Simulation summary

Hf4Zr6Co9AuSn2Bi8 (P-4), temperature: 900, carriers: electrons, doping: 19 by r²SCAN => P-wave modulus (AMSET input) 222 GPa
Bi6PoO12 (No. 148), temperature: 900, bands: hse06, carriers: electrons, doping: 19 by strained cells' stresses (r²SCAN) => P-wave modulus (AMSET input) 105 GPa
Sn2Co4CaSb10 (No. 1), temperature: 300, bands: hse06, carriers: electrons, doping: 19 by strained cells' stresses (r²SCAN+rVV10) => P-wave modulus (AMSET input) 178 GPa
ZnAs2 (No. 14) by strained cells' stresses (r²SCAN) => P-wave modulus (AMSET input) 107 GPa
Ga12ZnK4P10 (No. 217), temperature: 900, bands: hse06, carriers: electrons, doping: 19 by strained cells' stresses (r²SCAN) => P-wave modulus (AMSET input) 129 GPa
Ga2Te5 (No. 126), temperature: 600, bands: hse06, carriers: holes, doping: 19 by strained cells' stresses (r²SCAN+rVV10) => P-wave modulus (AMSET input) 49 GPa
HgAsP (No. 33), temperature: 600, bands: hse06, carriers: holes, doping: 19 by strained cells' stresses (r²SCAN) => P-wave modulus (AMSET input) 83 GPa
Bi4Au3La3 (No. 220), temperature: 900, bands: hse06, carriers: holes, doping: 19 by strained cells' stresses (r²SCAN) => P-wave modulus (AMSET input) 118 GPa
AlZn2AgTe4 (No. 121), temperature: 900, bands: hse06, carriers: electrons, doping: 19 by strained cells' stresses (r²SCAN) => P-wave modulus (AMSET input) 79 GPa
Bi2TlKTe4 (No. 166), temperature: 600, bands: hse06, carriers: holes, doping: 19 by strained cells' stresses (r²SCAN+rVV10) => P-wave modulus (AMSET input) 57 GPa
HfCuTlS3 (No. 62) by strained cells' stresses (r²SCAN) => P-wave modulus (AMSET input) 90 GPa
GeSbSe (No. 52), temperature: 600, bands: hse06, carriers: electrons, doping: 19 by strained cells' stresses (r²SCAN+rVV10) => P-wave modulus (AMSET input) 40 GPa
B2O3 (No. 63) by strained cells' stresses (r²SCAN) => P-wave modulus (AMSET input) 107 GPa
Ga6LiSi (No. 166), temperature: 900, bands: hse06, carriers: electrons, doping: 19 by strained cells' stresses (r²SCAN+rVV10) => P-wave modulus (AMSET input) 126 GPa
γ′-GaSe (No. 166), temperature: 900, bands: hse06, carriers: holes, doping: 19 by strained cells' stresses (r²SCAN+rVV10) => P-wave modulus (AMSET input) 58 GPa
ordered Sn0.25Ge0.75Se (No. 160), temperature: 900, bands: hse06, carriers: electrons, doping: 19 by strained cells' stresses (r²SCAN+rVV10) => P-wave modulus (AMSET input) 69 GPa